B$_{4}$O$_{3}$N$_{2}$ [Cm, no. 8] by r2SCAN+rVV10 → incompressibility 93 GPa
CaTa$_{3}$ON$_{5}$ [P1, no. 1] by HSE06 → enthalpy of formation -1.45 eV per atom
Be$_{2}$AuAlO$_{4}$ [P$\bar{3}$m1, no. 164], temperature: 300 by Boltzmann equation in the hybrid HSE06 → orientationally averaged κ$_{ph}$ at T = 300 K from the BTE with HSE06 force constants 52.63 W/m·K, HSE06 lattice thermal conductivity along the least conductive direction at 300 K 19.74 W/m·K, HSE06 anisotropy ratio (max/min) of the lattice thermal conductivity at 300 K 3.5, mode-averaged phonon linewidth normalized by frequency at 300 K with the HSE06 hybrid functional 0.6 %, wave-like tunneling fraction of κ$_{L}$ at 300 K from the Boltzmann transport equation with HSE06 1.00 %
V$_{3}$W$_{6}$Mo$_{2}$ [C2/m, no. 12], (80$\bar{1}$) facet by r²SCAN → work function φ 4.79 eV
germanium nitride [P$\bar{4}$3m, no. 215] by r²SCAN → mean atomic volume 11.7 A^3/atom
Cu5AgBe4 [P4mm] by r²SCAN → net magnetic moment μ 0.00 Bohr magnetons per atom
NaHg$_{2}$InTe$_{4}$ [I$\bar{4}$, no. 82] by r²SCAN → shear modulus of elasticity 9 GPa, modulus of elasticity 24 GPa
NbMo2C2 [Cmcm], (130) surface by PBEsol → work function φ 4.11 eV
ZnSiSb2 [I-42d], carriers: holes by PBEsol, with the gap widened to HSE06's → high-frequency dielectric constant with the band gap corrected to the HSE06 value 14.1, static permittivity ε$_{s}$ (HSE06-corrected band gap) 14.8
Ti$_{9}$Ge$_{7}$ [I$\bar{4}$2m, no. 121] by r²SCAN → mass density 6.17 g/cm³, E$_{hull}$ (compound itself excluded from the hull) 100 meV atom⁻¹, cohesive energy (E$_{coh}$) 4.97 eV per atom, electronic DOS g(E$_{F}$) 0.36 per eV per atom
calcium chromate(V) [C2/c, no. 15] by PBEsol → net magnetic moment μ 0.15 Bohr magnetons per atom
Tl$_{2}$SnSb$_{3}$O$_{12}$ [P312, no. 149] by G0W0@r2SCAN → quasiparticle band narrowing at the Fermi energy (G₀W₀ on top of r²SCAN) -9 %, G0W0 occupied bandwidth (r2SCAN starting point) 2.33 eV, G_0W_0(r²SCAN) QP spectral weight Z at the Fermi energy 0.63
Ni$_{2}$HgAl$_{3}$ [R$\bar{3}$m, no. 166] by r²SCAN → shear modulus of elasticity 64 GPa, modulus of elasticity 162 GPa
ZrNb2WO4(AsO4)4 [P4] by r2SCAN+rVV10 → mass density 5.17 g/cm³, cohesive energy (E$_{coh}$) 5.59 eV per atom
niobium disulfide [R$\bar{3}$m, no. 166], wavelength: 633, thickness: 10 by r2SCAN, for the best-conducting or the mean polarisation (remark: above a zero of ε1 at 2.38 eV that is too damped to count) → ħω_p of the lowest plasmon (most conductive polarisation or polarisation average) 21.42 eV
tantalum oxynitride [P2$_{1}$/c, no. 14] by HSE06 → calculated band gap 2.20 eV [measured: TaON (phase not stated): band gap = 2.4 eV (approximate)]
Ra$_{2}$U$_{3}$O$_{11}$ [Cm, no. 8] by r2SCAN+U → net magnetic moment μ 0.00 Bohr magnetons per atom
PbSc3Te6 [R-3] by r²SCAN → mass density 5.73 g/cm³, E$_{hull}$ (compound itself excluded from the hull) 74 meV atom⁻¹, cohesive energy (E$_{coh}$) 3.95 eV per atom, electronic DOS g(E$_{F}$) 0.34 per eV per atom
strontium zirconium selenide [Pnma, no. 62] by r2SCAN+rVV10 → enthalpy of formation -1.90 eV per atom
RuBe3 [Pmmn] by r²SCAN → mean atomic volume 9.2 A^3/atom
K$_{2}$LiAsO$_{4}$ [P2$_{1}$, no. 4] by r²SCAN → E$_{hull}$ (compound itself excluded from the hull) 13 meV atom⁻¹
Sr3LaBi3 [R3c], temperature: 600, bands: hse06, carriers: electrons, doping: 19 by perturbation theory (r2SCAN) → electronic relative permittivity ε$_{el}$ provided to AMSET 12.2
Nb$_{5}$SiSb$_{2}$ [Pnma, no. 62], (010) facet by r2SCAN+rVV10 → work function φ 4.52 eV
defect chalcopyrite zinc thiogallate [I$\bar{4}$, no. 82] by r²SCAN → mean atomic volume 21.0 A^3/atom
Sn$_{3}$As$_{3}$P [I2$_{1}$3, no. 199], (111) facet by r²SCAN (remark: may be polar) → γ$_{surf}$ 0.61 J m-2
Al$_{3}$BO$_{6}$ [Pnma, no. 62] by r²SCAN → incompressibility 230 GPa
PaCoPb [F$\bar{4}$3m, no. 216] by r²SCAN → shear modulus of elasticity 43 GPa, modulus of elasticity 117 GPa
AsP [Pnma, no. 62] by r2SCAN+D4 → mean atomic volume 21.7 A^3/atom
Ru$_{2}$TiSn [P6$_{3}$/mmc, no. 194] by r2SCAN+rVV10 → shear modulus of elasticity 47 GPa, modulus of elasticity 130 GPa
CsIn$_{2}$SbAs [R$\bar{3}$m, no. 166], (01$\bar{1}$2) facet by r2SCAN+rVV10 → work function φ 3.47 eV
CsRu(CN)$_{3}$ [P4bm, no. 100] by r2SCAN+rVV10 → incompressibility 89 GPa
Si$_{3}$O$_{6}$At [C2/m, no. 12] by the Bethe-Salpeter equation (on r2SCAN's bands) → Bethe-Salpeter binding energy E$_{b}$ of the first singlet exciton 2.450 eV, energy spacing from the lowest singlet exciton (S$_{1}$) to the first nondark one 0.000 meV, energy of the lowest singlet exciton relative to the lowest triplet 593.7 meV